DFT results

| crystal | symmetry | case | theory | remark | result |
|---|---|---|---|---|---|
| Ca8Zn7SnO16 | Cm | - | r2SCANh | - | magnetization M 0.0 Bohr magnetons per atom |
| M'-type yttrium tantalate | - | - | HSE06 | - | magnetization M 0.0 Bohr magnetons per atom |
| (10-10) Sc₄GeN₃ surface | P6₃/mmc | - | r2SCAN | on (10−10), next to Ge and Sc | r2SCAN activation energy for dissociation of adsorbed H₂ 0.26 eV; H₂ dissociation barrier starting from the gas-phase molecule at the r2SCAN level 0.11 eV; r2SCAN energy of H₂ fragments coadsorbed on neighboring sites -0.01 eV; r2SCAN saddle-point energy for H₂ dissociation 0.11 eV |
| PdSi₆₄ | P-43m | - | r2SCAN | - | magnetization M 0.0 Bohr magnetons per atom |
| CdPtSr | Pnma | - | r2SCAN+rVV10 | - | ΔE_f -0.7 eV atom⁻¹ |
| GaCo₄Mn₂Ge | R-3m | - | r2SCAN | - | mass per unit volume 8.85 g/cm³; energy relative to competing phases -6 meV atom⁻¹; cohesive energy per atom 4.27 eV atom⁻¹; Fermi-level density of states 0.44 per eV per atom |
| HgCu₂SiTe₂Se₂ | P1 | - | a fit to the RPA's screening (on r2SCAN's bands) | - | range-separation parameter of the model dielectric function 1.20 Å⁻¹ |
| Nb₄N₅ | I4/m | He in an interstitial position | r2SCAN | - | binding energy of a single interstitial He atom -1.06 eV; change in cell volume induced by one extra helium atom 1.8 Å3; change in total magnetic moment of the cell on adding one He atom 0.00 μB |
| TiTa3C4 | Pm-3m | dilute Cr solute | r2SCAN | - | Cr solution enthalpy 0.23 eV; heat of solution of chromium at its solubility limit 0.23 eV; lattice volume change per dissolved chromium atom -0.9 Å3 |
| orthorhombic NbSrO₃ | - | H in an interstitial position | r2SCAN | - | binding energy of a single interstitial H atom -1.03 eV; change in cell volume induced by one extra hydrogen atom 2.1 Å3; change in total magnetic moment of the cell on adding one H atom 0.20 μB |
| Tl3BiTe | P21/m | (101) surface | the study of adsorption in HSE06 (starting from r2SCAN's structures) | at this coverage | hybrid-DFT (HSE06) adsorption energy for *H 1.00 eV |
| CoAs₂O₆ | P-31m | - | r2SCAN+U | - | ΔE_f -1.4 eV atom⁻¹ |